Calculated properties

Within PBEsol on HSE06 geometries, a pair made of substitutional nitrogen on the oxygen site and substitutional carbon on the oxygen site in HZO (No. 7) (polar orthorhombic phase, Hf and Zr in alternate (001) planes, charge 0, spin 1/2, on the O site with 2 Hf and 2 Zr at a mean 2.19 Å and the O site with 2 Hf and 2 Zr at a mean 2.19 Å, about C1 symmetry, nucleus: Hf with 6 O at 2.02 to 2.26 Å and 1 N at 2.56 Å, 3.6 Å from the atom with the most spin) (remark: the isotropic part lacks core polarization) is found to have a Hf-177 isotropic HFCC of 30.7 MHz and an axial part (A∥ − A_iso)/2 of the ¹⁷⁷Hf hyperfine tensor of 2.96 MHz.
A pair made of substitutional fluorine on the oxygen site and substitutional boron on the silicon site in zircon-type hafnium orthosilicate (charge -1, spin 1/2, about Cs symmetry, nucleus: Hf with 7 O at 2.09 to 2.32 Å and 1 F at 2.18 Å, 3.39 Å from the atom with the most spin) was studied in HSE (remark: this charge is never the stable one; the isotropic part lacks core polarization), where its Hf-177 isotropic HFCC equals 28.9 MHz and its axial part (A∥ − A_iso)/2 of the ¹⁷⁷Hf hyperfine tensor equals 1.31 MHz.
Substitutional scandium on the hafnium site in ferroelectric orthorhombic hafnia (charge 0, spin 1/2, about C1 symmetry, nucleus: Hf with 7 O at 2.03 to 2.25 Å, 2.25 Å from the atom with the most spin) was studied in HSE (remark: a lower, rearranged state exists; the electron may be partly the host's own; the isotropic part lacks core polarization), where its Hf-177 isotropic HFCC equals -14.8 MHz and its axial part (A∥ − A_iso)/2 of the ¹⁷⁷Hf hyperfine tensor equals -0.70 MHz.
Within HSE, a pair made of substitutional hafnium on the aluminum site and substitutional germanium on the aluminum site in aluminum nitride (charge +1, spin 1/2, about C1 symmetry, nucleus: Hf with 4 N at 2.02 to 2.08 Å, part of the defect, 2.89 Å from the atom with the most spin) (remark: this charge is never the stable one; the isotropic part lacks core polarization) is found to have a Hf-177 isotropic HFCC of 54.9 MHz and an axial part (A∥ − A_iso)/2 of the ¹⁷⁷Hf hyperfine tensor of 18.6 MHz.
Hf on Ge's site next to interstitial H in alpha-quartz GeO2 (P3121) (charge 0, spin 1/2, about C1 symmetry, nucleus: Hf with 4 O at 1.91 to 2.02 Å, part of the defect, 3.07 Å from the atom with the most spin) was studied in r2SCAN on HSE06 geometries (remark: this charge is never the stable one; the isotropic part lacks core polarization), where its Hf-177 isotropic HFCC equals 53.1 MHz and its axial part (A∥ − A_iso)/2 of the ¹⁷⁷Hf hyperfine tensor equals 5.46 MHz.
A pair made of interstitial oxygen and substitutional hafnium on the indium site in bixbyite indium(III) oxide (No. 206) (charge 0, spin 1/2, on the In site with 6 O at a mean 2.19 Å, about C1 symmetry, nucleus: Hf with 7 O at 2.01 to 2.21 Å, part of the defect, 2.01 Å from the atom with the most spin) was studied in r2SCAN on HSE06 geometries (remark: this charge is never the stable one; the isotropic part lacks core polarization), where its Hf-177 isotropic HFCC equals -22.1 MHz and its axial part (A∥ − A_iso)/2 of the ¹⁷⁷Hf hyperfine tensor equals -0.66 MHz.